compound  space group  functional  energy width ΔE of the hyperbolic window [eV]  average interband ε₂ between 800 and 2500 nm
tetragonal Ga8NiLa2  P4/mmm, #123  r2SCAN meta-GGA  0.00  50
hexagonal Zn2CoLa6  P-62m, #189  r2SCAN meta-GGA  0.00  64
tetragonal ZnCu7Ca2  P-4m2, #115  r2SCAN meta-GGA  0.00  42
trigonal Al6GaAg3  P-3m1, #164  r2SCAN meta-GGA  0.00  86
tetragonal ordered Mg0.75Zn0.25Ga3  P4/mmm, #123  r2SCAN meta-GGA  0.00  114
monoclinic PdCsTe  C2/m, #12  r²SCAN+rVV10  1.53  2.0
rhombohedral CuPd2Ge4  R-3m, #166  r2SCAN meta-GGA  0.00  48
orthorhombic Sn4Ag4Sr3  Immm, #71  r2SCAN meta-GGA  0.00  25
orthorhombic Ga3Ir2Sr  Cmcm, #63  r2SCAN meta-GGA  0.00  41
CuZn13  C2/m  r2SCAN meta-GGA  0.00  80
hexagonal GaMg14Si  P-6m2, #187  r2SCAN meta-GGA  0.00  80
TmPdSn  P-62m  r2SCAN meta-GGA  0.00  23
tetragonal Ag2Mg4La  P42/mnm, #136  r2SCAN meta-GGA  0.00  49
LaIn6Bi  Cmmm  r2SCAN meta-GGA  0.00  68
La2Ag2In  P4/mbm  r2SCAN meta-GGA  0.00  35
tetragonal InPt4MgSc2  P4/mmm, #123  r2SCAN meta-GGA  0.00  33